DFT results

Formula; Case; Functional; Remark; Result
4H-CSi; Nb atom occupying a Si lattice site, site 2a, first shell 4 × C at 1.88 Å on average, μi = μi(elemental); r2SCAN with HSE06 band edges; not checked against measurements; "formation energy with Fermi level in mid gap 2.58 eV; most stable charge with Fermi level in mid gap 1 e"
bare Mo(110); "surface Mo atom (bonded to 10 Mo, and to Zn of the adsorbate; level with the adsorbate-free surface's top heavy atom; one of 3 alike) beside the adsorbed product of the step ZnEt2 → ZnEt* + Et*, coverage 0.89 per nm²"; RPBE ΔSCF on r2SCAN+rVV10 geometries; "its lab check passed, but had no case like this; the product may have lower forms"; "core-level Mo 3d5/2 binding energy (from the Fermi level, calibrated to one measured line) 227.62 eV; core-level Mo 3d5/2 binding-energy shift (relative to the substrate's own line) -0.28 eV"
the aqueous cleavage of the Si-O bond of Si(OH)3-OAs(OH)2 (a cluster model of arsenic-doped oxide) by water; 3 further explicit waters, in pure water, an alternative to the lowest path found, associative path; PBE0-D3(BJ)/SMD//B3LYP-D4; this method missed its lab check; Gibbs energy barrier at 25 °C (largest rise from the reactants or any minimum reached first) 76.3 kJ/mol
tetragonal P42/nmc phase of Hf₀.₅Zr₀.₅O₂ with Y (12.5% of cation sites) and Ge (6.25% of cation sites), charge-balanced by vacancies on 3.12% of the O sublattice; cell and ions relaxed to zero stress, single Hf₁₃Zr₁₃Y₄Ge₂O₆₂ SQS cell; DFT-LDA; not checked against measurements; "shortest edge of the pseudocubic cell 5.035 Å; middle edge of the pseudocubic cell 5.069 Å; longest edge of the pseudocubic cell 5.084 Å"